* zinc-blende InSb (F-43m), interstitial O: the study of a defect (r²SCAN, against HSE06's band edges) defect's formation energy in mid-gap, under the growth that favours it 1.37 eV, interstitial's formation energy in mid-gap, from its element -1.38 eV
* sulphotsumoite (Bi3Te2S), interstitial hydrogen atom: the study of a defect (r²SCAN+rVV10, against HSE06's band edges) defect's formation energy in mid-gap, under the growth that favours it 0.86 eV
* Ag2Ga2Se3S (C2), Se vacancy: the study of a defect (r²SCAN, against HSE06's band edges) defect's formation energy in mid-gap, under the growth that favours it 1.74 eV
* CdBeTe2 (Pna21), As on Te's site: the study of a defect (r²SCAN+rVV10, against HSE06's band edges, with one trapped carrier's self-interaction removed) defect's formation energy in mid-gap, under the growth that favours it -0.06 eV
* MgP2 (Pna21), Al on P's site: the study of a defect (r²SCAN, against HSE06's band edges) defect's formation energy in mid-gap, under the growth that favours it 3.07 eV, defect's formation energy in mid-gap on its cheapest site, under the growth that favours it 3.07 eV
* diamond (C), substitutional indium atom: the study of a defect (r²SCAN, against HSE06's band edges) defect's formation energy in mid-gap, under the growth that favours it 14.48 eV
* Lu3Ga5O12 garnet, interstitial gold atom: the study of a defect (r²SCAN, against HSE06's band edges) defect's formation energy in mid-gap, under the growth that favours it 5.58 eV, interstitial's formation energy in mid-gap, from its element 5.58 eV
* orthorhombic Bi2MoO6 (No. 41), substitutional lead on the bismuth site: the study of a defect (r²SCAN, against HSE06's band edges) defect's formation energy in mid-gap, under the growth that favours it 0.75 eV
* orthorhombic Ti3W2O12 (No. 60), interstitial manganese atom: the study of a defect (r²SCAN, against HSE06's band edges) defect's formation energy in mid-gap, under the growth that favours it -1.56 eV, interstitial's formation energy in mid-gap, from its element -3.83 eV
* tetragonal In2AlSb3 (No. 119), interstitial cobalt atom: the study of a defect (r²SCAN+rVV10, against HSE06's band edges) defect's formation energy in mid-gap, under the growth that favours it 2.49 eV, interstitial's formation energy in mid-gap, from its element 1.89 eV
* CdI2-type PtO2, substitutional silicon on the oxygen site: the study of a defect (r²SCAN+rVV10, against HSE06's band edges) defect's formation energy in mid-gap, under the growth that favours it 8.94 eV
* Sc3RhO6 (R-3), Ca on Sc's site: the study of a defect (r²SCAN, against HSE06's band edges, with one trapped carrier's self-interaction removed) defect's formation energy in mid-gap, under the growth that favours it 0.42 eV, defect's formation energy in mid-gap on its cheapest site, under the growth that favours it 0.42 eV
* monoclinic Li5TaO5 (No. 12), substitutional molybdenum on the tantalum site: the study of a defect (r²SCAN, against HSE06's band edges) defect's formation energy in mid-gap, under the growth that favours it -0.21 eV
* orthorhombic LaGaO3, interstitial sodium atom: the study of a defect (r²SCAN, against HSE06's band edges, with one trapped carrier's self-interaction removed) defect's formation energy in mid-gap, under the growth that favours it 4.03 eV, interstitial's formation energy in mid-gap, from its element 3.13 eV
* wurtzite CdTe (P63mc), interstitial Si: the study of a defect (r²SCAN, against HSE06's band edges) defect's formation energy in mid-gap, under the growth that favours it 2.71 eV, interstitial's formation energy in mid-gap, from its element 2.71 eV
* Cd2GeAs4 (Pnma), interstitial Cl: the study of a defect (r²SCAN, against HSE06's band edges) defect's formation energy in mid-gap, under the growth that favours it 2.00 eV, interstitial's formation energy in mid-gap, from its element 0.13 eV